Simulation summary

[harmonic transition-state theory on rev-vdW-DF2] reaction Ru(C2H5)Cp(CO)2* → Ru(cyclo[CCHCHCHCH])(C2H5)(CO)2* + H* on Ru(0001) precovered with 5.0 C2H5 per nm², simulation cell of 1.59 nm² in the surface plane (remark: this method missed its lab check on clean surfaces' barriers; the layer rearranges into a higher form than its reference, and a lower one may exist; the search may have missed a lower arrangement of the layer; any barrier to entering the layer is left out; may be too fast, as any rise to the separated fragments isn't counted): common logarithm of the reaction probability per surface collision from the gas phase at 300 °C, layer blocking not included = -1.3
[harmonic transition-state theory on optB88-vdW//rev-vdW-DF2] Si2H6* → SiH3SiH2* + H* on Mo(321) precovered with 10.8 F/nm², simulation cell of 1.11 nm² in the surface plane (remark: the same calculation in rev-vdW-DF2 missed its lab check on clean surfaces' barriers; the saddle is mainly another motion than the bond's breaking): common logarithm of the reaction probability per surface collision from the gas phase at 300 °C, layer blocking not included = 0.0